First-principles data

With r2SCAN meta-GGA, we obtain for an nitrogen vacancy in a TiN(001)/m-HfO2(010)/TiN(001) electrode stack (4.2 Å inside the electrode from interface 1, at a site bonded to 6 Ti, 9.4×10¹³ per cm²) (remark: one site in one model) a shortest distance across the vacancy, Ti-Ti of 3.00 Å.

Calculations on an N vacancy in a stack of amorphous Al2O3 sandwiched between TiN(001) electrodes (4.2 Å inside the electrode from interface 1, at a site bonded to 6 Ti, 8.6×10¹³ per cm²) with r2SCAN meta-GGA (remark: one site in one model) yield a shortest distance across the vacancy, Ti-Ti of 3.05 Å.